optB88-vdW on rev-vdW-DF2 geometries predicts that an ordered monolayer of the amine C4H11N (R-NH2 → RNH2*, R = butyl) on adsorbate-free Ru(0001) surface (5.29 molecules per nm², 1 per cell) (remark: this kind of calculation missed its lab check; such changes were mostly too negative; noisy by about 0.05 eV) has a ΔWF upon coating of -3.16 eV.
ωB97X-D3(BJ) gives gaseous AlMe2(NHMe) (name: dimethyl(methylamido)aluminium) a stockholder (Hirshfeld) charge on Al of 0.57 e, a Hirshfeld fragment charge per coordinated methyl group of -0.19 e and a Hirshfeld charge on the methylamido ligand of -0.19 e.
PBEsol predicts that antipolar o-HfO2 (Pbca) with Ti substituted at 6.25% of the cation sites (stress-free, one quasi-random Hf30Ti2O64 cell) (remark: not checked against measurements) has a relative energy (polar Pca2_1 phase = 0) of -14.5 meV per formula unit.
r2SCAN+rVV10 predicts that one CO molecule in amorphous SiO2 with one OH group to six Si (modelled as Si36O75H6) (at one cell's lowest site, centred 2.81 Å from the nearest atom of the undisturbed glass, closest contact C to H 2.15 Å, at rest) (remark: the glass is a bond-switching model) has a net Bader charge on the molecule of 0.01 e, a molecular bond distance d_mol of 1.133 Å, a maximum displacement d_max of any glass atom of 0.82 Å and a strain energy of the glass network of 0.05 eV.
LDA predicts that tetragonal (P42/nmc) ZrO2 with Sr on 3.12% of the cation sites and Ta on 6.25% of the cation sites (stress-free, one quasi-random Zr29Ta2SrO64 cell) (remark: not checked against measurements) has an average high-frequency dielectric constant ε∞ of 5.57.
r2SCAN gives an O atom (bonded to 2 Ga and 1 Zn; 3.11 Å from the defect) at interstitial H (charge -1; as H on metal; nearest metals Zn at 1.7 Å, In at 1.8 Å, In at 2.8 Å, Ga at 3.3 Å and Zn at 3.5 Å) in amorphous InGaZnO4 cooled from the melt at 3 K/ps (remark: not checked against measurements; a learned potential made the glass; usually not the lowest form at this charge; without the cell's charged background, about 0.2 eV higher per unit of positive charge; with the core hole its sign may differ) an O 1s binding energy shift without final-state effects, relative to the O average in the defect-free film of 0.27 eV and a ΔEB(O 1s, initial state) with respect to the same site in the defect-free cell of 0.10 eV.
r2SCAN predicts that O-site N (N_O) in rutile titania [P42/mnm] (remark: this charge state isn't settled) has a μ_N in the PAW sphere at defect charge state q = +4 of 0.46 μ_B.
r2SCAN+rVV10 predicts that the band of the bend of SH bonded to Hf (mixed with the torsion of OH bonded to Si; one mode per cell) at the reacting site after the step O-HfCl3* + H2S → O-HfCl2(SH)* + HCl (earlier: HfCl4 binds at O-H and loses Cl as HCl) on α-cristobalite SiO2(101) with 4.9 single silanols per nm² (1.6 nm² cell) (remark: the product may have lower forms) has a fraction of the band's vibrational character from the assigned motion of 75 %.
PBEsol predicts that monoclinic HfO2, space group P21/c, with Ti substituted on 6.25% of the cation sublattice (clamped to the polar phase's (001) plane at -1% biaxial strain, in its own lowest orientation, one quasi-random Hf30Ti2O64 cell) (remark: not checked against measurements) has a mean static relative permittivity at constant strain of 18.9, a static permittivity normal to the film at fixed strain, with its long axis along the film's normal and its twofold axis in the film's plane of 15.7, an average high-frequency dielectric constant ε∞ of 5.13, a smallest eigenvalue of the static εr tensor at zero strain change of 15.3, an intermediate principal low-frequency dielectric constant at constant strain, ionic plus electronic of 20.2 and a maximum principal value of the clamped static dielectric tensor (constant strain) of 21.3.
PBEsol gives Sc-doped, O-deficient Pca2_1 HfO2 with Sc on 6.25% of cation sites and O vacancies on 1.56% (charge-compensating) plus 3.12% (uncompensated) of the O sites (stress-free, one quasi-random Hf30Sc2O61 cell, uniform polarization reversal with oxygen crossing the cation planes, through Pbcm) (remark: the same calculation in r2SCAN+rVV10 missed its lab check; real films switch at far lower fields) an intrinsic coercive field from the maximum slope of the switching path, forward of 17.6 MV/cm and an ideal coercive field from the steepest point of the switching energy profile, backward of 17.1 MV/cm.
HSE06 on r2SCAN+rVV10 geometries gives P42/nmc tetragonal Hf0.5Zr0.5O2, Zn on 3.12% of cation sites, compensating O vacancies on 1.56% of O sites (clamped to the polar phase's (111) plane at -2% biaxial strain, in its own lowest orientation, one quasi-random Zr16Hf15ZnO63 cell) (remark: not checked against measurements; the tetragonal cell is distorted, and is tetragonal only on average) a computed bandgap (counting any defect levels) of 5.56 eV.
HSE06 on r2SCAN+rVV10 geometries predicts that HfO2:Ba (Pca2₁, 3.12% cation-site substitution, 1.56% of O sites vacant for charge balance) ((111) film at -2% biaxial strain, one quasi-random Hf31BaO63 cell, uniform polarization reversal with the polar and spacer layers swapping roles) has a computed bandgap (at the transition state) of 5.72 eV.
DD-r2SCAN gives Ga-site Ru (Ru_Ga) in wurtzite gallium(III) nitride [P63mc] (in its lowest form at each charge) (remark: not checked against measurements) a lowest principal value of the force dipole tensor at defect charge q = +1, Fermi level at the top of the valence band (positive when it dilates the crystal) of 0.7 eV, an intermediate principal value of the elastic dipole tensor (positive = expansive) for charge state +1, Fermi level at the VBM of 5.2 eV and a largest principal elastic dipole component, q = +1, Fermi level referenced to and set at the VBM (positive sign for lattice dilation) of 5.2 eV.
LDA on r2SCAN geometries gives the coherent (111) twin boundary in cubic gold [Fm-3m] (remark: not checked against measurements) a planar fault energy of 15.5 mJ/m².
LAK on r2SCAN geometries gives an O atom (bonded to 3 Ga and 1 Zn at 1.91 to 2.34 Å) in amorphous oxide with a metal composition of In:Ga:Zn = 1:3:6 (defect-free, quenched sample 1) (remark: such values missed their lab check; a learned potential made the glass) a nuclear quadrupole coupling constant C_Q of ¹⁷O of -2.37 MHz.
B2GP-PLYP-D3(BJ)//ωB97X-D3(BJ) gives the gas-phase dissociative ionization e⁻ + Sr(C5Me5) → Sr + C5Me5⁺ + 2 e⁻ (remark: not checked against measurements) a thermochemical threshold at 0 K of 9.43 eV.
RPBE ΔSCF on r2SCAN+rVV10 geometries predicts that a B atom (bonded to 3 F, and to O of the surface) of intact adsorbed BF3 on Ir(111), with a quarter layer of O in fcc hollows (2×2) (coverage 0.98 per nm²) (remark: its lab check passed, but had no case like this; a bond of the surface opens) has an EB(B 1s) (EF = 0, calibrated to one experimental line) of 192.59 eV.
rev-vdW-DF2//r2SCAN+rVV10 gives MoO2Cl2 adsorbed on a full inhibitor layer of CF3COOH (bound by CF3COOH + NH2* → C2O2F3* + NH3; 3.4 per nm²) on non-crystalline Si3N4 with 4.3 surface NH2 and 4.3 surface NH per square nanometer (1.16 nm² cell) (remark: not checked against measurements; one patch of a glass that a learned potential made; the slab has a lower form) an energy change on adsorption of the intact molecule (negative if bound) of -0.54 eV.
PBE0-D3(BJ)//ωB97X-D3(BJ) predicts that the gas-phase ion-pair formation e⁻ + MoCpCl(CO)3 → MoCl(CO)3⁻ + Cp⁺ + e⁻ (remark: not checked against measurements) has a thermochemical threshold at 0 K of 8.09 eV.
RPBE//rev-vdW-DF2 gives CCHCHCHCHCC adsorbed on the Mo(110) surface (remark: the same calculation in rev-vdW-DF2 missed its lab check) a formation energy relative to CH4(g) and H2(g) of 7.71 eV.
LC-ωPBE-D3(BJ)/SMD//B3LYP-D4 gives HF attack on cyclic SiF2O(SiH2O) (a molecular model of strained SiO2) in aqueous solution with cleavage of the Si–O bond at SiF2-O (3 further explicit waters, etchant at 1 mol/L, associative path) (remark: this method missed its lab check; no saddle was found, so a constrained structure stands in for it) a Gibbs free energy of the first transition state (Si-O bond formation and 2 H transfers) relative to the separated reactants at 25 °C of 34.4 kJ mol⁻¹.
PBEsol predicts that the band of the bend of SiH bonded to Ge and two Si (2 modes per cell) at the reacting site after the step Cl* + H* → HCl(g) (at two bonded surface atoms (Ge-Cl and Ge-H)) on otherwise H-covered Si(110) (1.3 nm² cell) (remark: the product may have lower forms) has an intensity-weighted harmonic frequency ΣI_iω_i/ΣI_i of 578 cm⁻¹.
BEEF-vdW on rescaled rev-vdW-DF2 geometries gives substitutional Sn at a site 2.2 Å below the Nb(110) surface (remark: the same calculation in rev-vdW-DF2 missed its lab check on pure metals) a substitutional defect formation energy with chemical potentials from solid α-Sn and solid Nb of -0.11 eV and an impurity segregation energy, E(this site) − E(same site type 4.6 Å deep) of 0.48 eV.
r2SCAN on r2SCAN+rVV10 geometries gives N in place of O at the 180° domain wall on (100) in tetragonal PbTiO3 (with a and b clamped to SrTiO3, charge -1, defect at (0.5, 0.5, 0) of the non-polar parent's cell, one defect per 65 Å² of wall) (remark: not checked against measurements; uncorrected for its images' field, which can attract the wall) a binding energy between defect and domain wall, Eb > 0 for attraction of 0.152 eV and an absolute energy difference between the two domains of 0.001 eV.
rev-vdW-DF2 gives H adatom on Rh(111) precovered with 5.7 CO per nm² (1.57 nm² cell) a total net Bader charge summed over the adsorbate atoms of -0.14 e, a ΔWF on adsorption of 0.00 eV and an ω_max of the adsorbate (harmonic) of 1145 cm⁻¹.
RPBE on r2SCAN geometries predicts that vacancy-assisted Mo migration in hexagonal niobium mononitride [P-6m2] (on Nb's site, paired with a vacancy of Nb) (remark: the same calculation in r2SCAN missed its lab check) has an activation energy of diffusion at a fixed vacancy concentration of 3.01 eV.
harmonic transition-state theory on RPBE//rev-vdW-DF2 gives Si3H8(ads) → SiH3SiH2SiH2(ads) + H(ads) on TiSi2(111) (C54 phase, Si termination, Cl precoverage 10.3 nm⁻²) (1.36 nm² cell) (remark: the layer has a lower arrangement that the search missed; the surface itself rearranges; counts from the reactant's rearranged layer; the top may be too high, as its layer is in a higher form than the reactant's; may include a further rebuilding of the surface) a log10 of the unblocked reaction probability per gas-surface encounter at 300 °C (no blocking by the layer) of -31.6.
ωB97X-D3(BJ) gives gaseous MoOCl (name: chlorooxomolybdenum) a ZPE of 0.100 eV.
HSE06 predicts that a near-interface V_As at the cation-terminated In0.5Ga0.5As(001)/Al2O3 interface (4.8 Å into the In0.5Ga0.5As from interface 2, the lower cation-terminated (001) face of In0.5Ga0.5As against Al2O3, at a site bonded to 2 Ga + 2 In, Fermi level at the VBM of In0.5Ga0.5As, against grey As) (remark: one site in one model; not checked against measurements) has a defect formation energy in charge state +3 of 2.54 eV, a defect formation energy in charge state +2 of 2.70 eV, a defect formation energy in charge state +1 of 2.23 eV, a defect formation energy in charge state 0 of 2.99 eV and a defect formation energy in charge state -1 of 3.51 eV.
r2SCAN predicts that C [Fd-3m] (in uniaxial strain normal to (110), lateral lattice held) has a volumetric strain at a tensile strain of 1.2% of 1.2 %, a volumetric strain at a tensile strain of 3% of 3.0 %, a volumetric strain at a tensile strain of 6% of 6.0 %, a volumetric strain at a tensile strain of 9% of 9.0 %, a volumetric strain at a tensile strain of 12% of 12.0 % and a volumetric strain at a tensile strain of 15% of 15.0 %.
PBE0-D3(BJ)//ωB97X-D3(BJ) gives GeH2⁻ formation by electron attachment to gas-phase GeH2Br with loss of a neutral bromine atom (remark: not checked against measurements) a thermochemical threshold at 0 K of 1.45 eV.
r2SCAN gives an O atom (bonded to 3 In and 1 Ga; to 2 In and 1 Ga without the defect; 2.39 Å from the defect) at an O vacancy holding two H (charge 0; as two H on metals; the missing O was bonded to 2 In and 2 Ga; nearest metals Ga at 2.1 Å, In at 2.1 Å, Ga at 2.2 Å, In at 2.5 Å and Ga at 3.3 Å) in indium gallium oxide (amorphous, 3 In per 1 Ga) (remark: not checked against measurements; a learned potential made the glass; with the core hole its sign may differ) an O 1s binding energy shift without final-state effects, relative to the O average in the defect-free film of -0.25 eV and a ΔEB(O 1s, initial state) with respect to the same site in the defect-free cell of -0.08 eV.